Crystal & Case & Functional & Remark & Ta 4f binding energy relative to gas-phase TaF$_{5}$ (solid referenced to the Fermi level, gas to the vacuum level) [eV] & Ta 4f BE shift vs. the electrode-interior average [eV] \\
\hline
TaN(001)/amorphous Al$_{2}$O$_{3}$/TaN(001) & Ta atom (bonded to 6 N at 2.15 to 2.29 Å; 2.0 Å into the electrode from the electrode's outer plane) in a stack & r²SCAN ΔSCF & atoms' shifts narrowly missed their lab check; one small model of the interface; the stack has a lower, rebuilt form & -12.13 & -0.36 \\